Computed values

a-InGaZnO4 (cooling rate 3 K/ps), In atom (bonded to 5 O; to 6 O without the defect; 2.06 Å from the defect) at an O vacancy (charge 0; the missing O was bonded to 3 In; nearest metals In at 1.7 Å, In at 2.1 Å, In at 2.4 Å, Ga at 2.9 Å and Ga at 3.5 Å) by LAK on r2SCAN geometries (remark: such values missed their lab check, which had only other elements; a learned potential made the glass) -> quadrupole coupling C_Q of ¹¹⁵In -104 MHz
amorphous-phase In2O3, In atom (bonded to 6 O; 3.68 Å from the defect) at interstitial H (charge -1; as a hydroxyl; nearest metals In at 2.6 Å, In at 2.7 Å, In at 3.0 Å, In at 3.1 Å and In at 3.2 Å) by LAK on r2SCAN geometries (remark: such values missed their lab check, which had only other elements; a learned potential made the glass; it may ionize in a larger cell; metals trap two of the electrons, and in HSE06 such forms are almost never as stable as charge +1; includes a lasting rearrangement of the glass; the sign means little, as η is near 1) -> quadrupole coupling C_Q of ¹¹⁵In 149 MHz
non-crystalline In-Zn oxide of metal composition In:Zn = 1:1, In atom (bonded to 6 O; 3.76 Å from the defect) at an O vacancy holding one H (charge -1; as H on metal; the missing O was bonded to 3 In and 1 Zn; nearest metals In at 1.7 Å, In at 2.3 Å, In at 2.5 Å, In at 2.5 Å and Zn at 3.5 Å) by DFT (r2SCAN) (remark: such values missed their lab check, which had only other elements; a learned potential made the glass; it may ionize in a larger cell; metals trap two of the electrons, and in HSE06 such forms are almost never as stable as charge +1) -> quadrupole coupling C_Q of ¹¹⁵In 235 MHz, field-gradient asymmetry η 0.50